Calculated properties

## rhodium silicide RhSi (P2₁3, no. 198), freestanding [111]-oriented nanowire, 1.3 nm in diameter,, 84-atom Rh₄₂Si₄₂ repeat unit, axial transport at 300 K
r2SCAN results
remark: not checked against measurements; partly reconstructed from the ideal cut
ballistic conductance at E − EF = -0.2 eV: 1.35 G₀
ballistic conductance at E − EF = -0.1 eV: 1.83 G₀
ballistic conductance at E − EF = +0.1 eV: 1.90 G₀
ballistic conductance at E − EF = +0.2 eV: 1.69 G₀

## amorphous In-Ga-Zn oxide (In:Ga:Zn = 1:4:1), O atom (bonded to 2 Ga and 2 Zn at 1.87 to 2.33 Å), defect-free, quenched sample 3
r²SCAN with semicore states results
remark: such values missed their lab check; a learned potential made the glass
¹⁷O quadrupolar coupling constant C_Q: 4.77 MHz

## h-BN (P63/mmc), N on B's site, at the measured lattice, charge -1, spin 1/2, about Cs symmetry, nucleus: B with 3 N at 1.44 to 1.46 Å, 4.45 Å from the atom with the most spin, mean of 2 alike
r²SCAN on HSE06 geometries results
remark: a lower, rearranged state exists
boron-11 quadrupole coupling constant (QCC): 3.67 MHz
Voronoi spin population of the atom: 0.002 electrons

## Pd-In compound Pd₂In (Pnma, no. 62), (110)-oriented single crystal, current in the (110) plane at 90° to [11̄0], completely diffuse boundary scattering at the surfaces
r²SCAN + a Boltzmann size-effect model results
remark: not checked against measurements; its bulk resistivity comes from a calculation that missed its lab check
ρ_film (5 nm, 295 K): 12.8 μΩ cm
ρ_film (10 nm, 295 K): 10.2 μΩ cm
ρ_film (20 nm, 295 K): 8.72 μΩ cm

## amorphous InGaZnO_x (In/Ga/Zn molar ratio 3/2/1), O atom (bonded to 4 In at 2.09 to 2.40 Å), undefected host, quenched structure no. 7
LAK on r²SCAN geometries results
remark: such values missed their lab check; a learned potential made the glass
¹⁷O quadrupolar coupling constant C_Q: -2.15 MHz

## intact Si–O bond near the interface between SiO₂ and Si(001), 0.7 Å into the amorphous SiO2 from interface 1, total charge 0, reaction: among the atoms of Si-O + HF, a step that breaks F-H and forms Si-F and O-H
r2SCAN results
remark: one path at one site in one model; the reactants have a lower arrangement; not checked against measurements
energy of the initial state with respect to the neutral site plus free HF: -0.05 eV

## monoclinic ZrO2 (P21/c), Al on Zr's site next to N on O's site, charge -1, spin 1/2, on the O site with 3 Zr at a mean 2.09 Å, about C1 symmetry, nucleus: Zr with 6 O at 2.04 to 2.29 Å and 1 N at 2.20 Å, 2.2 Å from the atom with the most spin
HSE06 results
remark: this charge is never the stable one; the isotropic part lacks core polarization
⁹¹Zr anisotropic hyperfine coupling constant b (A∥ = a + 2b): -1.22 MHz

## amorphous InGaZnO_x (In/Ga/Zn molar ratio 1/2/1), O atom (bonded to 1 In, 2 Ga and 1 Zn; 3.57 Å from the defect) at interstitial H (charge -1; as H on metal; nearest metals Ga at 1.6 Å, Ga at 2.7 Å, Ga at 2.9 Å, Zn at 3.2 Å and Zn at 3.4 Å)
HSE06 on r²SCAN geometries results
remark: such values missed their lab check; a learned potential made the glass; usually not the lowest form at this charge
¹⁷O quadrupolar coupling constant C_Q: -1.23 MHz

## vapor-phase conversion of MoH₂Cl₃ and BH₃ into MoH₃Cl₂ and BH₂Cl by exchange of ligands
PBE0-D3(BJ)//ωB97X-D3(BJ) results
remark: not checked against measurements
enthalpy change from reactants to products at 298 K: 0.5 kJ mol⁻¹

## dissociation of adsorbed acac into adsorbed CH₃C(O)CHC(CH₂)O and H on Rh(100), acac: acetylacetonate
harmonic transition-state theory on RPBE//rev-vdW-DF2 results
log10 kf(200 °C) in s⁻¹: 6.2
log10 kf(300 °C) in s⁻¹: 7.2
log10 kf(400 °C) in s⁻¹: 7.9
log10 of the site-normalized backward rate constant in s⁻¹ at unit coverages, 300 °C: 7.0

## rhombohedral BaTiO₃, Zn_Ba center, chemical potentials referenced to the elemental phases
r²SCAN with HSE06 band edges results
remark: not checked against measurements
energy of defect formation with the Fermi level at the gap centre: 5.49 eV
ground-state defect charge for EF − EV = Eg/2: 0.00 e

## adsorbate-free Mo(110), F atom (bonded to Ta, and to Mo of the surface; one of 3 alike) of intact adsorbed TaF5, surface coverage 0.89 nm⁻²
PBEsol ΔSCF on r²SCAN+rVV10 geometries results
remark: its lab check passed, but had no case like this; partly dissociated, with a bond stretched by over 18%
F 1s core-level binding energy relative to EF (calibrated against one experimental peak): 684.98 eV

## diamond(100)-(2×1), with one H on each dimer atom, etch step (*C)2(*CH)CH + HCl(g) → (*C)2(*CH)CCl + H2(g) (HCl replacing H), 1.01 nm² cell
rev-vdW-DF2//r²SCAN+rVV10 results
remark: r2SCAN+rVV10 missed its lab check on barriers
Ea (from the adsorbed state): 3.03 eV
saddle-point energy relative to the separated-reactant asymptote: 2.90 eV
ΔE‡_rev (adsorbed products → TS): 2.45 eV
effective activation energy Ea,eff (largest rise from any state to any subsequent state, desorption included): 3.03 eV

## amorphous ternary oxide containing indium and gallium in a mole ratio of 1 to 2, O atom (bonded to 3 Ga; 3.93 Å from the defect) at an O vacancy holding one H (charge -1; as H on metal; the missing O was bonded to 1 In and 3 Ga; nearest metals Ga at 1.4 Å, Ga at 2.0 Å, Ga at 2.3 Å, In at 3.1 Å and Ga at 3.3 Å)
HSE06 on r²SCAN geometries results
remark: such values missed their lab check; a learned potential made the glass; metals trap two of the electrons, and in HSE06 such forms are almost never as stable as charge +1
¹⁷O quadrupolar coupling constant C_Q: 3.51 MHz

## a parallel bilayer of MoGe2N4 in AbBcBbA BcCaCcB stacking, sites lettered from the bottom, anions in capitals
r²SCAN+rVV10 results
remark: not checked against measurements
change in electrostatic potential from the bottom vacuum to the top vacuum: 120.3 mV
interlayer electrostatic potential difference (top minus bottom, averaged over each layer's atoms): 118.0 mV
interlayer electron transfer (bottom to top): -2.18 ×10¹² cm⁻²

## free-standing (100) slab of polar orthorhombic (Pca21) ZrO₂ with 6 cation layers, Ps ∥ c, 1×2 supercell, clean faces, 1 Hf-for-Zr substitution(s) per 51 Å², located in the middle layers
r²SCAN on r²SCAN+rVV10 geometries results
remark: not checked against measurements; the doped film is only metastable
solution energy (taking up monoclinic HfO2 and giving off monoclinic ZrO2): 0.023 eV per Hf
magnitude of the doping-induced change in the vacuum-level step: 0.02 eV

## adsorbate-free Cu(111), F atom (bonded to Nb; F-Nb 1.89 Å; one of 4 alike) of intact adsorbed NbF5, surface coverage 1.14 nm⁻²
r²SCAN+rVV10 results
height above the topmost non-hydrogen atom of the adsorbate-free surface: 2.6 Å

## amorphous ternary oxide containing indium and zinc in a mole ratio of 1 to 1, Zn atom (bonded to 5 O; 2.32 Å from the defect) at interstitial H (charge -1; as a hydroxyl; nearest metals In at 2.2 Å, Zn at 2.3 Å, Zn at 2.3 Å, Zn at 2.5 Å and Zn at 2.8 Å)
r2SCAN results
remark: such values missed their lab check; a learned potential made the glass; it may ionize in a larger cell; metals trap two of the electrons, and in HSE06 such forms are almost never as stable as charge +1
⁶⁷Zn quadrupole coupling constant (C_Q): 16.9 MHz
EFG asymmetry parameter η: 0.62

## 4H-SiC (P6₃mc, no. 186), Cl_C-B_Si, 4H polytype, charge -1, spin 1/2, on the hexagonal site of C and the quasi-cubic site of Si, about C1 symmetry, nucleus: B with 3 C at 1.65 Å, part of the defect, 3.91 Å from the atom with the most spin
DD-PBE0 on HSE06 geometries results
isotropic ¹¹B hyperfine coupling constant: 1.49 MHz
dipolar hyperfine coupling T of ¹¹B (A∥ = a_iso + 2T): 0.36 MHz
boron-11 quadrupole coupling constant (QCC): 3.85 MHz
Voronoi spin population of the atom: 0.003 electrons

## amorphous Ga-Zn oxide (Ga:Zn = 2:1), O atom (bonded to 2 Ga and 1 Zn; 2.88 Å from the defect) at an O vacancy holding two H (charge 0; as two H on metals; the missing O was bonded to 2 Ga and 1 Zn; nearest metals Ga at 1.7 Å, Ga at 1.9 Å, Zn at 2.0 Å, Zn at 3.0 Å and Ga at 3.1 Å)
LAK on r²SCAN geometries results
remark: such values missed their lab check; a learned potential made the glass
¹⁷O quadrupolar coupling constant C_Q: 5.73 MHz

## amorphous InGaZnO_x (In/Ga/Zn molar ratio 3/1/1), O atom (of a hydroxyl; neighbours Zn at 1.98 Å (which has 4 O), In at 2.10 Å (5 O); H at 0.973 Å; 0.97 Å from the defect) at interstitial H (charge +1; as a hydroxyl; nearest metals Zn at 2.4 Å, In at 2.6 Å, In at 2.7 Å, In at 2.8 Å and In at 3.4 Å)
r2SCAN results
remark: such values missed their lab check; a learned potential made the glass; the sign means little, as η is near 1
¹⁷O quadrupolar coupling constant C_Q: 5.96 MHz
EFG asymmetry parameter η: 0.98

## gaseous AlMe2I, name: iododimethylaluminium
binary-encounter-Bethe (BEB) theory on G0W0 levels//ωB97X-D3(BJ) results
remark: this method missed its lab check
maximum total electron-impact ionization cross section: 15.2 Å²

## atomic I adsorbed on Ru/Si-terminated CsCl-type RuSi(110) precovered with 12.3 F per nm², 0.97 nm² cell
rev-vdW-DF2 results
remark: this method missed its lab check on clean surfaces; the surface itself rearranges; the layer rearranges into a lower form than its reference; the layer has a lower arrangement that the search missed; may include a further rebuilding of the surface
energy of adsorption (negative = exothermic): -2.45 eV
adsorption energy difference from the bare surface (positive if weaker): 0.28 eV

## (0001)-oriented wurtzite Al₀.₈₆Sc₀.₁₄N between short-circuited tantalum-terminated TaN(111) electrodes, 8-cation-layer film, minority cations ordered in zigzag chains, NaCl-type TaN electrodes strained to the film's lattice, monodomain, sharp interfaces
LDA on r²SCAN+rVV10 geometries results
remark: the same calculation in HSE06 missed its lab check; an electrode reconstructed
Φn (P pointing away from the interface): 1.46 eV
electron barrier height for polarization directed toward the interface: 1.63 eV
hole Schottky barrier height with polarization pointing away from the interface: 1.85 eV
Schottky barrier for holes ΦBp (P toward the contact): 1.69 eV

## amorphous SiO₂ with 4.1 F atoms/nm², Al atom (bonded to 3 Cl, and to O of the surface) of intact adsorbed AlCl3, surface coverage 0.69 nm⁻²
r²SCAN on r²SCAN+rVV10 geometries results
remark: one small patch, and a learned potential made the glass; the surface is metastable, as it has a lower form
ground-state Bader charge of Al: 2.40 e
atoms-in-molecules (AIM) charge on Al with the core vacancy present and its charge counted: 2.62 e
adsorbate Bader electron gain in the core-hole state (overstates charge transfer): 0.12

## Pd substitutional at the Mo site of freestanding single-layer 2H-MoS₂
rev-vdW-DF2 results
remark: such values missed their lab check
(0/-) CTL above the VBM: 1.34 eV
(0/-) CTL below the CBM: 0.38 eV

## Ge(110), with one H on each top Ge atom, etch step (*Ge)(*GeH)2GeF + F(g) → (*GeH)2GeF2 + *Ge• (F• breaking the Ge-Ge back bond), 1.36 nm² cell
HSE06-D3(BJ)//r²SCAN+rVV10 with a ωB97M-V cluster correction results
remark: not checked against measurements
E(product) − E(separated reactants): -2.97 eV

## amorphous ternary oxide containing indium and gallium in a mole ratio of 2 to 1, Ga atom (bonded to 4 O at 1.81 to 1.87 Å), undefected host, quenched structure no. 5
LAK on r²SCAN geometries results
remark: such values missed their lab check; a learned potential made the glass
⁷¹Ga QCC (C_Q): -22.1 MHz

## attack of aqueous HF₂⁻ that breaks the Si–Si bond of the Si cluster model SiH₃-SiH₃, 2 additional explicit water molecules, 1 M etchant, associative mechanism
r²SCAN-D4/SMD//B3LYP-D4 results
remark: this method missed its lab check
Gibbs free energy of activation ΔG‡ at 25 °C for the greatest climb from the reactants or any previously reached minimum: 98.3 kJ mol⁻¹
log10 of the reaction rate per bond in 1/s from the Eyring equation at 25 °C with 1 M etchant: -4.4

## H_i near the a-HfO₂/1L-WS₂ interface, 0.4 Å into monolayer WS₂ from interface 2, bonded to 1 O in charge state +1 and to 1 Hf in charge state -1
HSE06+D3(BJ) results
remark: one site in one model; one charge is only metastable; this method missed its lab check; includes rebonding
mass-weighted atomic displacement on charge capture or emission, ΔQ (+1/-1): 10.2 amu^½ Å

## wurtzite Zn₀.₆₇Mg₀.₃₃O doped with Ti (4.17% of cation sites), charge-compensated by cation vacancies (4.17% of cation sites), zero pressure, one Zn₂₈Mg₁₆Ti₂O₄₈ SQS
LDA results
remark: not checked against measurements
lattice constant a: 3.244 Å
unit-cell parameter c: 4.938 Å

## Hf₀.₅Zr₀.₅O₂ in the polar orthorhombic Pca2_1 structure with Al replacing 3.12% and Gd replacing 3.12% of the cations, charge-balanced by vacancies on 1.56% of the O sites, fully relaxed, one Hf₁₅Zr₁₅AlGdO₆₃ SQS, uniform switching through the tetragonal P4_2/nmc structure
HSE06 on r²SCAN+rVV10 geometries results
remark: 4f levels left out
theoretical energy gap (at the transition state): 5.53 eV